DFT results

Within ωB97M-V//ωB97X-D3(BJ), gaseous Ru(dmbd)(CO)2 (name: dicarbonyl(2,3-dimethylbutadiene)ruthenium) is found to have a Ru 4d contribution to the orbital from which the electron is removed in vertical ionisation of 60 %, a C 2p contribution to the orbital from which the electron is removed in vertical ionisation of 25 %, an O 2p contribution to the orbital from which the electron is removed in vertical ionisation of 7 %, a C 2s contribution to the orbital from which the electron is removed in vertical ionisation of 4 % and a √⟨r²⟩ of the orbital emptied upon vertical ionization of 1.7 Å.

gaseous RuO2(OH) (name: hydroxodioxoruthenium) was studied in ωB97M-V//ωB97X-D3(BJ), where its Ru 4d contribution to the orbital from which the electron is removed in vertical ionisation equals 64 %, its O 2p contribution to the orbital from which the electron is removed in vertical ionisation equals 24 %, its Ru 5s contribution to the orbital from which the electron is removed in vertical ionisation equals 9 % and its √⟨r²⟩ of the orbital emptied upon vertical ionization equals 1.3 Å.

Within ωB97M-V//ωB97X-D3(BJ), gaseous RuO3 (name: ruthenium trioxide) is found to have a Ru 4d contribution to the orbital from which the electron is removed in vertical ionisation of 55 %, an O 2p contribution to the orbital from which the electron is removed in vertical ionisation of 30 %, a Ru 5s contribution to the orbital from which the electron is removed in vertical ionisation of 12 % and a √⟨r²⟩ of the orbital emptied upon vertical ionization of 1.4 Å.

gaseous Ru(EtCp)Et(CO)2 (name: dicarbonyl(ethyl)(ethylcyclopentadienyl)ruthenium) was studied in ωB97M-V//ωB97X-D3(BJ), where its Ru 4d contribution to the orbital from which the electron is removed in vertical ionisation equals 43 %, its C 2p contribution to the orbital from which the electron is removed in vertical ionisation equals 41 %, its O 2p contribution to the orbital from which the electron is removed in vertical ionisation equals 10 % and its √⟨r²⟩ of the orbital emptied upon vertical ionization equals 2.0 Å.

Within ωB97M-V//ωB97X-D3(BJ), gaseous RuF5 (name: ruthenium pentafluoride) is found to have a Ru 4d contribution to the orbital from which the electron is removed in vertical ionisation of 51 %, a F 2p contribution to the orbital from which the electron is removed in vertical ionisation of 47 % and a √⟨r²⟩ of the orbital emptied upon vertical ionization of 1.4 Å.

gaseous RuH(CO)4 (name: tetracarbonylhydridoruthenium) was studied in ωB97M-V//ωB97X-D3(BJ), where its Ru 4d contribution to the orbital from which the electron is removed in vertical ionisation equals 38 %, its C 2p contribution to the orbital from which the electron is removed in vertical ionisation equals 26 %, its O 2p contribution to the orbital from which the electron is removed in vertical ionisation equals 12 %, its C 2s contribution to the orbital from which the electron is removed in vertical ionisation equals 12 %, its weight of the vertical-ionisation hole orbital outside the span of the occupied free-atom shells equals 7 % and its √⟨r²⟩ of the orbital emptied upon vertical ionization equals 1.8 Å.

gaseous Ru(iPrCp)2 (name: bis(isopropylcyclopentadienyl)ruthenium) was studied in ωB97M-V//ωB97X-D3(BJ), where its Ru 4d contribution to the orbital from which the electron is removed in vertical ionisation equals 85 %, its C 2p contribution to the orbital from which the electron is removed in vertical ionisation equals 14 % and its √⟨r²⟩ of the orbital emptied upon vertical ionization equals 1.4 Å.